ZnCdMg2O4 in I-42m, (100) facet, 9.4 Å film by r²SCAN -> average nearest-neighbor distance 1.945 angstrom, extent of the slab's atomic coordinates along the surface normal 9.065 angstrom, smallest interatomic separation 1.854 angstrom
Cr2VTa5 in I4/mmm by PBEsol -> K0 216 GPa
Al4Ni in I4/mmm by SOGGA -> theoretical bandgap energy 0.00 eV
Ag8Y3, slab cut parallel to the (001) plane, about 11 Å thick ({210} on the underlying cubic axes), with Cu for the outermost Ag by r²SCAN -> WF 3.52 eV